r2SCAN+rVV10 gives NaHIBr in Cm an electron DOS mass m$_{de}$ of 1.8 m₀, an effective DOS N$_{c}$ (T = 300 K) of 6.2e+19 per cm³, an energy of the next conduction band above the lowest one of 1.45 eV, an effective mass of holes of 2.0 m₀, a hole DOS effective mass of 2.5 m₀ and a VB effective density of states at room temperature of 9.7e+19 per cm³.
r2SCAN+rVV10 gives C$_{14}$H$_{14}$N$_{4}$S$_{2}$ in P2$_{1}$/c a NN H–N separation of 1.03 angstrom, a NN C–H separation of 1.08 angstrom, a NN C–N separation of 1.32 angstrom and a NN C–S separation of 1.67 angstrom.
r²SCAN predicts that Ca$_{3}$EuZr$_{4}$O$_{12}$ in Pm has a μ_0M_s of 0.31 T.
r²SCAN gives Cs$_{2}$BaCd$_{2}$O$_{4}$ in C2/m an E$_{hull}$ of 0.0 meV atom⁻¹, an E$_{coh}$ of 3.48 eV atom⁻¹ and a density of 5.64 g/cm^3.
r2SCAN+rVV10 predicts that NbSeS in P-3m1 has an absorptive part of the interband relative permittivity at 3 eV of 10 and an absorptive part of the interband relative permittivity at 5 eV of 9.6.
r2SCAN+rVV10 predicts that Mg3In2Cl8 in C2/m has a hole effective mass at 4 degrees from the direction perpendicular to the bc plane of 0.54 m₀, a hole effective mass m$_{h}$* at 4° from [001] of 1.9 m₀ and a m$_{h}$* (∥ b) of 6.6 m₀.
r²SCAN predicts that MgRh$_{2}$PtB in P4/mmm has an unscreened free-electron (Drude) plasma energy of 3.98 eV, a minimum unscreened ħω_p over polarizations of 3.56 eV, a lowest-energy plasmon of 15.86 eV, a plasmonic FOM (−Re ε/Im ε) at 633 nm of 0.02, a fraction of incident sunlight absorbed by an opaque specimen of 42 % and a light transmittance τ$_{v}$ of a 10 nm layer of 16 %.
r²SCAN gives LaPN2 in C2/c a m$_{e}$* (8° from [10−1]) of 0.63 m₀, an effective electron mass in the b direction of 0.72 m₀ and a m$_{e}$* (8° from [101]) of 0.99 m₀.